Compound & Space group & Case & Functional & Result \\
\hline
D022 VPd3 & - & +1% biaxial strain in the (001) plane & LDA (VWN) & near-Fermi-level density of states (DOS, window half-width ≈ 0.2 eV) 0.896 states/eV per atom; average vF 2.720 10⁵ m/s; largest atomic spin magnetic moment 0.088 Bohr magnetons \\
AuNiTe2 & R-3m & - & HSE06 & near-Fermi-level density of states (DOS, window half-width ≈ 0.2 eV) 0.487 states/eV per atom; average vF 7.252 10⁵ m/s \\
orthorhombic ZrRhNiCu & Pmmm, No. 47 & +4.5% uniaxial strain along [001] & rSCAN & near-Fermi-level density of states (DOS, window half-width ≈ 0.2 eV) 0.194 states/eV per atom; average vF 4.094 10⁵ m/s \\
monoclinic Cu3Al5 & P2/m, No. 10 & - & r2SCAN+SOC & near-Fermi-level density of states (DOS, window half-width ≈ 0.2 eV) 0.272 states/eV per atom \\
cubic ZrIr2In & Fm-3m, No. 225 & - & HSE06 & near-Fermi-level density of states (DOS, window half-width ≈ 0.2 eV) 0.683 states/eV per atom \\
tetragonal Mg2La3Ag & P4/mmm, No. 123 & - & PBEsol & near-Fermi-level density of states (DOS, window half-width ≈ 0.2 eV) 1.040 states/eV per atom; Hill shear modulus 18.33 GPa; VRH-averaged elastic modulus E 47.97 GPa; single-crystal elastic constant C11 55.00 GPa; single-crystal elastic constant C12 40.22 GPa; single-crystal elastic constant C13 35.27 GPa \\
tetragonal HfV2Al4 & I4/mmm, No. 139 & - & PBEsol & near-Fermi-level density of states (DOS, window half-width ≈ 0.2 eV) 0.492 states/eV per atom; Hill shear modulus 94.75 GPa; VRH-averaged elastic modulus E 231.5 GPa; single-crystal elastic constant C11 233.8 GPa; single-crystal elastic constant C12 123.6 GPa; single-crystal elastic constant C13 65.99 GPa \\
Ta2GaC MAX phase & P63/mmc & +2.4% biaxial strain in the (0001) plane, other dimensions held & PBEsol & near-Fermi-level density of states (DOS, window half-width ≈ 0.2 eV) 0.414 states/eV per atom; elastic strain energy 21.83 meV per atom; average in-plane stress (tensile positive) 9.883 GPa \\